Computed values

Formula, Space group, Method, Result
monoclinic Hf4SnS10, "C2/m, No. 12", PET-OMAD-S+D3(BJ) (machine-learned potential), lowest optical phonon at the zone centre (negative if imaginary) 38.05 cm⁻¹
orthorhombic BaPbHf2O6, "Pmm2, No. 25", MACE-MPA-0 (machine-learned potential), lowest optical phonon at the zone centre (negative if imaginary) 28.87 cm⁻¹
triclinic C16H22Br6F2N2Si, "P-1, No. 2", LDA, lowest optical phonon at the zone centre (negative if imaginary) 27.08 cm⁻¹; mean electronic relative permittivity 3.302; long-wavelength refractive index (mean over directions) 1.817
triclinic Fe10CoPt, "P-1, No. 2", EAM (force field), lowest optical phonon at the zone centre (negative if imaginary) 105.7 cm⁻¹
tetragonal UPAs, "P4/nmm, No. 129", PBEsol, lowest optical phonon at the zone centre (negative if imaginary) 73.64 cm⁻¹
tetragonal RuCu4Ag4, "I4/mmm, No. 139", PBEsol, lowest optical phonon at the zone centre (negative if imaginary) 78.70 cm⁻¹
tetragonal Li2InGaSe4, "I-42m, No. 121", LDA, lowest optical phonon at the zone centre (negative if imaginary) 49.97 cm⁻¹
monoclinic UCd2O5, "C2/c, No. 15", PBEsol, lowest optical phonon at the zone centre (negative if imaginary) 33.91 cm⁻¹; mean electronic relative permittivity 4.990; long-wavelength refractive index (mean over directions) 2.234